Computed values

InAl2NP2 (space group I-4m2), (100)-oriented surface, 3.7 Å film by DFT-PBEsol => E_vac − E_VBM 4.80 eV
PtNi4Cu4 (space group I4/mmm), (110)-oriented surface, 10.7 Å film by DFT (r2SCAN) => surface energy 2.15 J/m^2
FeCoRu2Ga4 (space group I4mm) by BEEF-vdW (remark: doubtful: it includes the strain energy of another functional's geometry) => E_form -0.20 eV per atom
Mn2Te3 (space group P63/mcm), (10-11)-oriented surface, 4.0 Å film by PBEsol+DMFT => largest lasting magnetic moment of any d shell in the paramagnetic regime 3.489 μB, maximum instantaneous local moment of a d shell 3.666 μB
BeCd3S4 (space group P-43m), Se_S, 1 in 16 by r²SCAN+rVV10 (remark: doubtful: it includes the strain energy of another functional's geometry) => substitution energy 0.37 eV
V5Mo4Rh (space group P4/mmm), (110)-oriented surface, 8.6 Å film by HSE12s (remark: doubtful: it includes the strain energy of another functional's geometry) => surface energy 2.95 J/m^2
Zr2TaSe2S3Te (space group Cm) by rev-vdW-DF2 => average DOS within approximately ±0.4 eV of the Fermi level 0.398 states/eV per atom
Mg3Ir2RhSn3 (space group P-62m), Vac_Ir⁰, 27-atom cell by DFT-PBEsol => average DOS within approximately ±0.4 eV of the Fermi level 0.446 states/eV per atom